{"compound": "BaCa3Pb2O8", "space_group": "#6", "system": "neutral V_Pb, Pb-rich conditions", "method": "DFT (r2SCAN)", "formation energy [eV]": 6.69}
{"compound": "Pt2InSe3", "space_group": "#164", "method": "r2SCAN+rVV10", "magnetic moment [μB per atom]": 0.00}
{"compound": "corundum-type Mg4Nb2O9", "method": "hybrid DFT (HSE06)", "magnetic moment [μB per atom]": 0.00}
{"compound": "Ca6MnO8", "space_group": "#225", "method": "hybrid DFT (HSE06)", "calculated band gap [eV]": 3.83}
{"compound": "Mg3N2", "space_group": "Ia-3", "method": "r2SCAN+rVV10", "density [g/cm³]": 2.75, "energy above competing phases [meV/atom]": -375, "cohesive energy [eV/atom]": 3.97, "lab value": "density = 2.712 g/cm³ (Mn2O3 type), cohesive energy = 442.96 kcal/mol (enthalpy of atomisation at 298.15 K)"}
{"compound": "La2URu2", "space_group": "P4/mbm", "method": "DFT (r2SCAN)", "density [g/cm³]": 10.29, "energy above competing phases [meV/atom]": 144, "cohesive energy [eV/atom]": 5.42, "states at Fermi level [per eV per atom]": 0.89}
{"compound": "B11 TiAg", "space_group": "P4/nmm", "system": "(001) surface", "method": "DFT (r2SCAN)", "work function [eV]": 3.62}
{"compound": "Sc3Ni2Ir", "space_group": "P4/mmm", "method": "r2SCAN+rVV10", "density [g/cm³]": 7.80, "energy above competing phases [meV/atom]": 16, "cohesive energy [eV/atom]": 5.69, "states at Fermi level [per eV per atom]": 0.52}
{"compound": "Mg2HfZr2", "space_group": "#166", "method": "DFT (r2SCAN)", "magnetic moment [μB per atom]": 0.00}
{"compound": "Sc3AsS", "space_group": "Pnma", "method": "DFT (r2SCAN)", "remark": "the magnetic order is undecided", "magnetic moment [μB per atom]": 0.09}
{"compound": "KInO(31-1)", "space_group": "#12", "method": "HSE06, as a correction to r2SCAN+rVV10", "remark": "about 0.9 eV less on a face of like energy", "ionisation energy by HSE06 at the most stable face [eV]": 2.86, "electron affinity by HSE06 [eV]": 1.93}
{"compound": "Ca2BiVO6", "space_group": "Cmc21", "method": "the study of doping limits (r2SCAN, against HSE06's band edges)", "n-type doping limit below the conduction-band bottom [eV]": 0.94, "p-type doping limit above the valence-band top [eV]": 0.63}